First-principles data

1. a free-standing (001) film of 8 cation layers cut from polar orthorhombic (Pca21) HfO2, polar axis c, with 2 H2O taken up on each face per 26 Å² cell, faces named by its polarization as cut: one-shot HSE06 on r2SCAN+rVV10 orbitals and geometries (remark: the same calculation in r2SCAN+rVV10 missed its lab check; the film left that phase as it relaxed, and what it became depends on the search; rough, as the bare film leaves this phase) integral adsorption energy per H2O, starting from the uncovered film (negative for exothermic uptake) -1.214 eV
2. a free-standing (001) film of 6 cation layers cut from non-polar orthorhombic (Pbcn) ZrO2, indexed on a 5.0 × 5.6 × 5.2 Å cell, with 2 H2O taken up on each face per 28 Å² cell: PBEsol on r2SCAN+rVV10 geometries (remark: the same calculation in r2SCAN+rVV10 missed its lab check; the Pbcn crystal isn't quite a minimum; it may have no barrier to the lower form; rough, as the bare film leaves this phase; only metastable) integral adsorption energy per H2O, starting from the uncovered film (negative for exothermic uptake) -1.447 eV